Simulation summary

wurtzite GaN (P63mc), Cd on Ga's site next to Fe on Ga's site, charge 0, spin 2, about C1 symmetry, nucleus: Ga with 4 N at 1.93 to 1.96 Å, 3.23 Å from the atom with the most spin; DD-PBE0 on HSE06 geometries; ⁶⁹Ga quadrupole coupling constant 14.8 MHz; Voronoi atomic spin population ρ 0.015 electrons